DFT results

| Crystal | Space group | Method | Result |
|---|---|---|---|
| hexagonal Y10Sn3Te3 | P-62m, hexagonal | r²SCAN+rVV10, harmonic | RMS displacement of Sn along one axis at 298 K (r2SCAN+rVV10) 0.0823 Å |
| tetragonal FePd2Pt5 | P4/mmm, tetragonal | DFT-r2SCAN | bulk modulus 232 GPa |